Computed values

| Compound | Symmetry | Case | Method | Remark | Result |
|---|---|---|---|---|---|
| NiCoFe₂ | R3̄m | - | PBE | - | density of states within about 0.2 eV of the Fermi level 1.179 states/eV per atom; mean Fermi velocity 2.506 10⁵ m/s; spin polarisation near the Fermi level -58.09 %; largest spin moment on one atom 2.419 μB |
| Zn₃Cu₂Li₃ | P4mm | - | PBEsol | - | density of states within about 0.2 eV of the Fermi level 0.307 states/eV per atom |
| epsilon-TiH2 | I4/mmm | +0.5% biaxial strain in the (110) plane | WC | - | density of states within about 0.2 eV of the Fermi level 0.398 states/eV per atom; mean Fermi velocity 2.325 10⁵ m/s |
| Nb₂Se₂STe | - | isolated sheet, on the lattice of Mo2Se2STe | PW91 | - | density of states within about 0.2 eV of the Fermi level 0.826 states/eV per atom |
| Ca2TiNbO6 | P4/mmm | - | PBE | doubtful: the k-mesh, or the interpolation on it, may be too coarse | density of states within about 0.2 eV of the Fermi level 0.189 states/eV per atom |
| AlBNP | P3m1 | on the lattice of GaBNP | r2SCAN | - | density of states within about 0.2 eV of the Fermi level 0.132 states/eV per atom |
| ZrSiCSn | Pmm2 | - | PBE | - | density of states within about 0.2 eV of the Fermi level 0.695 states/eV per atom; mean Fermi velocity 3.360 10⁵ m/s |
| SbB₃N₄ | Pmm2 | on the lattice of AlB3N4 | GFN1-xTB (tight binding) | doubtful: it relaxed to a cell whose proportions differ from the given one's by over 8% | density of states within about 0.2 eV of the Fermi level 0.459 states/eV per atom |
| Ta₃CN₂ | Amm2 | +2.4% uniaxial strain along [100] | MS2 | doubtful: the average over energy may be far from the value at the Fermi level itself, and can even change the other way | density of states within about 0.2 eV of the Fermi level 0.225 states/eV per atom |
| Ru₂TaTi | P4/mmm | - | PBEsol | - | density of states within about 0.2 eV of the Fermi level 0.822 states/eV per atom; mean Fermi velocity 3.115 10⁵ m/s |
| Ge₂V₂Te₅ | P3̄m1 | +4.5% shear strain between [1-100] and [11-20] | LDA | - | density of states within about 0.2 eV of the Fermi level 0.855 states/eV per atom; spin polarisation near the Fermi level 94.75 %; largest spin moment on one atom 2.546 μB |
| WCS | C2/m | at 10 GPa | rev-vdW-DF2 | - | density of states within about 0.2 eV of the Fermi level 0.372 states/eV per atom |